Compound	Symmetry	Theory	Result	measured
Br1 Cl3 In3	R3c	r2SCAN+rVV10	calculated density 4.62 g/cm³; energy relative to the most stable decomposition products 155 meV/atom; cohesive energy 2.82 eV atom⁻¹; DOS at E_F 0.53 per eV per atom	-
Ag6 Al7 O12	P3̄1m	r2SCAN	calculated density 6.39 g/cm³; energy relative to the most stable decomposition products 86 meV/atom; cohesive energy 5.34 eV atom⁻¹; DOS at E_F 0.04 per eV per atom	-
Al2 Dy2 Ni1 O11 Sr4	C2/m	r2SCAN	calculated density 6.40 g/cm³; energy relative to the most stable decomposition products -1 meV/atom	-
BaGa2Sb2	Pnma	HSE06+D3	calculated density 5.80 g/cm³; energy relative to the most stable decomposition products 97 meV/atom	BaGa2Sb2 (orthorhombic, Pnma): density = 5.95 g/cm³ (calculated from X-ray cell)